DFT results

At the HSE06 ΔSCF on r²SCAN+rVV10 geometries level, a surface Hf atom (bonded to 6 O and H; 3.0 Å below the adsorbate-free surface's top heavy atom) beside intact adsorbed SiH3Cl on amorphous HfO2 with 6.7 OH per nm² (coverage 0.84 per nm²) (remark: its lab check passed, but had no case like this; one small patch, and a learned potential made the glass; at best metastable, as a reacted form is lower; less sure for a transition metal in a compound) shows a Hf 4f7/2 core-level shift with respect to the substrate line of 0.29 eV.